Simulation summary

| formula | symmetry | case | theory | average outward breathing displacement of the defect's nearest neighbours [Å] | maximum host-atom displacement Δr_max [Å] |
|---|---|---|---|---|---|
| AgAl6 | I4/mmm | neutral Al vacancy (site 3 of 3), 35-atom cell | r2SCAN | -0.043 | 0.078 |
| CrGaRh6 | No. 123 | neutral antisite gallium on the chromium sublattice (Ga_{Cr}), supercell of 32 atoms | r2SCAN | 0.021 | 0.023 |
| F6Fr2KRu | No. 225 | neutral antisite potassium on the francium sublattice (K_{Fr}), supercell of 30 atoms | PBEsol | -0.057 | 0.086 |
| As2AuLaZn | No. 156 | neutral antisite arsenic on the zinc sublattice (As_{Zn}), supercell of 45 atoms | r2SCAN | 0.151 | 0.205 |